At the DFT-HSE06 level, InY<sub>2</sub>P in C2/m, no. 12 shows a density of states within about 0.4 eV of the Fermi energy of 0.391 states/eV per atom.
At the DFT-r2SCAN level, Pb<sub>4</sub>Al<sub>4</sub>Sc<sub>3</sub>Y in Cm, no. 8 (in the YSc<sub>3</sub>Al<sub>4</sub>Ge<sub>4</sub> lattice) shows a density of states within about 0.4 eV of the Fermi energy of 0.314 states/eV per atom.